First-principles data

Q: What does RPBE give for Ta at the fcc Cu Σ5 (210)[001] symmetric tilt GB (Γ = 1/0.86 atoms/nm²) (remark: only its sign in r2SCAN was checked against measurements)?
A: The Rice-Wang ΔW_sep per solute, no solute migration to a better surface site after cleavage (< 0 embrittling) is 1.73 eV.

Task: estimate the DFT-PBEsol result for fluorine at the (112̄1)[11̄00] symmetric tilt grain boundary in hcp ruthenium (Γ = 1/0.84 atoms/nm²) (remark: only its sign in r2SCAN was checked against measurements).
Answer: Rice-Wang change in work of separation per solute atom, solute at its most stable site on either fracture surface (negative if embrittling) -4.75 eV

Task: estimate the RPBE result for phosphorus atom replacing aluminum at the Σ3 [11̄0](112) symmetric tilt grain boundary in NiAl of CsCl type (Γ = 1/0.80 atoms/nm²) (remark: not checked against measurements).
Answer: Rice-Wang change in work of separation per solute atom, solute at its most stable site on either fracture surface (negative if embrittling) -1.24 eV

Task: estimate the RPBE result for W at the bcc Mo Σ13 (431)[1̄11] symmetric tilt boundary (Γ = 1/1.01 atoms/nm²) (remark: only its sign in r2SCAN was checked against measurements).
Answer: Rice-Wang change in work of separation per solute atom, solute at its most stable site on either fracture surface (negative if embrittling) -0.01 eV

Task: estimate the DFT-PBEsol result for NiSi (MnP prototype), (111) twin boundary, N interstitial (Γ = 1/1.14 atoms/nm²) (remark: not checked against measurements; the cut leaves faces that lie above the crystal's plain ones).
Answer: Rice-Wang ΔW_sep per solute, no solute migration to a better surface site after cleavage (< 0 embrittling) 0.05 eV

Task: estimate the RPBE result for Mn in fcc Ir at the Σ = 11 symmetric tilt boundary, GB plane (113), rotation axis [11̄0] (Γ = 1/0.86 atoms/nm²) (remark: only its sign in r2SCAN was checked against measurements).
Answer: Rice-Wang ΔW_sep per solute, no solute migration to a better surface site after cleavage (< 0 embrittling) -0.11 eV

Task: estimate the DFT (r2SCAN) result for Ti in fcc Rh at the Σ = 11 symmetric tilt boundary, GB plane (113), rotation axis [11̄0] (Γ = 1/0.84 atoms/nm²) (remark: only its sign was checked against measurements).
Answer: Rice-Wang change in work of separation per solute atom, solute at its most stable site on either fracture surface (negative if embrittling) -0.06 eV and ΔW_sep (solute at its lowest-energy fracture-surface site) -0.01 J m⁻²

Task: estimate the DFT-PBEsol result for Co substituting for Al at the (211) twin boundary in θ-CuAl2 (one solute atom per 0.74 nm²) (remark: not checked against measurements).
Answer: Rice-Wang ΔW_sep per solute, no solute migration to a better surface site after cleavage (< 0 embrittling) 2.81 eV

Task: estimate the RPBE result for S-for-Ti substitution at the (131) twin interface in TiSi₂ with the C54 structure (1 solute atom per 0.73 nm², axes chosen with a < b < c) (remark: not checked against measurements).
Answer: Rice-Wang ΔW_sep per solute, no solute migration to a better surface site after cleavage (< 0 embrittling) -2.79 eV

Task: estimate the RPBE result for P substituted for Si at the Σ3 (112)[11̄0] STGB in cubic fluorite-type CoSi₂ (Γ = 1/1.04 atoms/nm²) (remark: not checked against measurements; the fracture surfaces are metastable).
Answer: Rice-Wang change in work of separation per solute atom, solute at its most stable site on either fracture surface (negative if embrittling) -0.72 eV

Task: estimate the RPBE result for B at the Rh(111)/N-terminated wurtzite AlN(0001̄) coincidence interface (1 solute per 0.75 nm², 4:3 surface unit cell match, twist angle 30°, AlN strain -0.1% and -0.1%) (remark: the same calculation in r2SCAN missed its lab check; an idealized interface, with no sites tried inside the AlN).
Answer: effect of solute on work of separation, per solute atom, Rice-Wang (positive = cohesion-enhancing, negative = embrittling), Rh-side fracture surface carrying the solute 0.11 eV

Task: estimate the DFT-PBEsol result for Zr at the coincidence interface of Cu(111) with N-terminated WC-type TaN(0001) (one solute atom per 0.66 nm², matched at 4:3 surface cells, rotated by 30°, TaN strained by -0.6% and -0.6%) (remark: the same calculation in r2SCAN missed its lab check; an idealized interface, with no sites tried inside the TaN; the two sides sheared, so it depends on the coverage; the fracture surfaces are metastable).
Answer: effect of solute on work of separation, per solute atom, Rice-Wang (positive = cohesion-enhancing, negative = embrittling), Cu-side fracture surface carrying the solute 2.68 eV